Simulation summary

LC-ωPBE-D3(BJ)/SMD//B3LYP-D4 with no outer waters gives the aqueous conversion of [VO(H2O)5]²⁺ (octahedral, doublet) to [VO(H2O)4]²⁺ (square pyramidal, doublet) (balanced by liquid water) (remark: not checked against measurements) a standard Gibbs energy change (ΔG°, 25 °C) of 22.7 kJ mol⁻¹.

r²SCAN-D4/SMD//B3LYP-D4 with no outer waters gives the aqueous conversion of [TiOCl(H2O)4]⁺ (distorted octahedral, singlet) to [TiOCl(H2O)3]⁺ (trigonal bipyramidal, singlet) (balanced by liquid water) (remark: not checked against measurements) a standard Gibbs energy change (ΔG°, 25 °C) of 15.8 kJ mol⁻¹.

ωB97M-V/SMD//B3LYP-D4 with no outer waters predicts that the aqueous conversion of [In(C2HO4)(H2O)6]²⁺ (pentagonal bipyramidal, singlet, ligand bound by 1 carboxyl O, protonated at carboxyl O) to [In(C2HO4)(H2O)4]²⁺ (octahedral, singlet, ligand bound by 2 carboxyl O, protonated at carboxyl O) (balanced by liquid water; ligand, in any protonation state: oxalate) (remark: not checked against measurements) has a standard Gibbs energy change (ΔG°, 25 °C) of -18.1 kJ mol⁻¹.

ωB97M-V/SMD//B3LYP-D4 with no outer waters gives the aqueous conversion of [In(C4H4O6)(H2O)4]⁺ (octahedral, singlet, ligand bound by 1 alcohol O and 1 carboxyl O, protonated at alcohol O and carboxyl O) to [In(C4H5O6)(OH)(H2O)4]⁺ (octahedral, singlet, ligand bound by 1 carboxyl O, protonated at alcohol O ×2 and carboxyl O) (balanced by liquid water; ligand, in any protonation state: L-tartrate) (remark: not checked against measurements) a standard Gibbs energy change (ΔG°, 25 °C) of 11.8 kJ mol⁻¹.